{"compound": "α-cristobalite SiO2(101) with 4.9 single silanols per nm²", "system": "C atom (in C9H23Al2O2; bonded to H, O and 2 C; one of 2 alike) of the adsorbed product of the step O-SiMe3* + [AlMe2(OiPr)]2 → O-Al2Me3(OiPr)2* + SiMe4 (earlier: SiMe3(NMe2) binds at O-H and loses NMe2 as HNMe2), coverage 0.61 per nm²", "method": "r2SCAN ΔSCF on r2SCAN+rVV10 geometries", "remark": "its lab check passed, but had no case like this; the product may have lower forms", "core-level C 1s binding energy (from the vacuum level of the adsorbate-free surface, calibrated to one measured line) [eV]": 292.20}